Computed values

formula & space group & system & theory & remark & result \\
\hline
Al1 Ni1 & Pm-3m, cubic & V_Al migration, self-diffusion, rich conditions limited only by precipitation of the pure elements or spontaneous vacancies, not by secondary compounds & RPBE on r2SCAN geometries & the same calculation in r2SCAN missed its lab check; an upper bound; diffusion in real samples may be far faster & activation energy for diffusion including vacancy formation in the nickel-rich limit 2.51 eV; activation energy for diffusion including vacancy formation in the aluminum-rich limit 3.55 eV \\
C2 Si1 Ti3 & P6_3/mmc, hexagonal & Al diffusion by exchange with a vacancy, substitutional on the Si site, paired with V_Si & RPBE on r2SCAN geometries & the same calculation in r2SCAN missed its lab check; diffusion in real samples may be far faster & diffusion activation energy at the equilibrium vacancy concentration, bulk Si reference 2.97 eV \\
Mo1 Si2 & I4/mmm, tetragonal & Pt diffusion by exchange with a vacancy, replacing molybdenum, paired with a vacancy on the Mo sublattice, rich limits from elemental solids or vacancy formation energy falling to zero, secondary compounds ignored & PBEsol on r2SCAN geometries & the same calculation in r2SCAN missed its lab check; may not be converged with the cell's size; an upper bound; diffusion in real samples may be far faster & activation energy for diffusion including vacancy formation in the molybdenum-rich limit 9.71 eV; activation energy for diffusion including vacancy formation in the silicon-rich limit 7.91 eV \\
N1 Zr1 & Fm-3m, cubic & Al diffusion by exchange with a vacancy, replacing zirconium, paired with a vacancy on the Zr sublattice, rich limits from elemental solids or vacancy formation energy falling to zero, secondary compounds ignored & r²SCAN & this method missed its lab check; diffusion in real samples may be far faster & activation energy for diffusion including vacancy formation in the zirconium-rich limit 5.93 eV; activation energy for diffusion including vacancy formation in the nitrogen-rich limit 3.72 eV \\
Ta & Im-3m, cubic & Ni diffusion by exchange with a vacancy, substitutional on the Ta site, paired with V_Ta & PBEsol on r2SCAN geometries & the same calculation in r2SCAN missed its lab check on differences between solutes & Q with thermal equilibrium vacancies 4.26 eV; extrinsic diffusion activation energy (fixed vacancy concentration) 0.98 eV \\
Hf & P6_3/mmc, hexagonal & Al diffusion by exchange with a vacancy, substitutional on the Hf site, paired with V_Hf & optB86b-vdW on r2SCAN geometries & the same calculation in r2SCAN missed its lab check on differences between solutes & Q with thermal equilibrium vacancies 3.30 eV; extrinsic diffusion activation energy (fixed vacancy concentration) 0.97 eV \\
Ti5Si3 & P63/mcm & W migration by the vacancy mechanism, on Ti's site, paired with a vacancy of Ti, rich limits set by the pure elements or spontaneous vacancies, ignoring other compounds & RPBE on r2SCAN geometries & the same calculation in r2SCAN missed its lab check; diffusion in real samples may be far faster & activation energy for diffusion including vacancy formation in the titanium-rich limit 5.53 eV; activation energy for diffusion including vacancy formation in the silicon-rich limit 4.33 eV \\
CoSi2 & Fm-3m & Ti migration by the vacancy mechanism, on Co's site, paired with a vacancy of Co, rich limits set by the pure elements or spontaneous vacancies, ignoring other compounds & PBEsol on r2SCAN geometries & the same calculation in r2SCAN missed its lab check; an upper bound; diffusion in real samples may be far faster & activation energy for diffusion including vacancy formation in the cobalt-rich limit 3.48 eV; activation energy for diffusion including vacancy formation in the silicon-rich limit 1.75 eV \\
Ta2N & P-31m & Mo migration by the vacancy mechanism, on Ta's site, paired with a vacancy of Ta, rich limits set by the pure elements or spontaneous vacancies, ignoring other compounds & r²SCAN & this method missed its lab check; diffusion in real samples may be far faster & activation energy for diffusion including vacancy formation in the tantalum-rich limit 5.94 eV; activation energy for diffusion including vacancy formation in the nitrogen-rich limit 4.40 eV \\
Ti2N & P42/mnm & Li migration by the vacancy mechanism, on Ti's site, paired with a vacancy of Ti, rich limits set by the pure elements or spontaneous vacancies, ignoring other compounds & RPBE on r2SCAN geometries & the same calculation in r2SCAN missed its lab check; diffusion in real samples may be far faster & activation energy for diffusion including vacancy formation in the titanium-rich limit 5.40 eV; activation energy for diffusion including vacancy formation in the nitrogen-rich limit 3.63 eV \\
NiSi & Pnma & Ru migration by the vacancy mechanism, on Ni's site, paired with a vacancy of Ni, axes b < a < c, rich limits set by the pure elements or spontaneous vacancies, ignoring other compounds & optB86b-vdW on r2SCAN geometries & the same calculation in r2SCAN missed its lab check; diffusion in real samples may be far faster & activation energy for diffusion including vacancy formation in the nickel-rich limit 4.60 eV; activation energy for diffusion including vacancy formation in the silicon-rich limit 3.62 eV \\
Al3 Ti1 & I4/mmm, tetragonal & In diffusion by exchange with a vacancy, replacing aluminum, paired with a vacancy on the Al sublattice, rich limits from elemental solids or vacancy formation energy falling to zero, secondary compounds ignored & PBEsol on r2SCAN geometries & the same calculation in r2SCAN missed its lab check; an upper bound; diffusion in real samples may be far faster & activation energy for diffusion including vacancy formation in the titanium-rich limit 2.62 eV; activation energy for diffusion including vacancy formation in the aluminum-rich limit 3.16 eV \\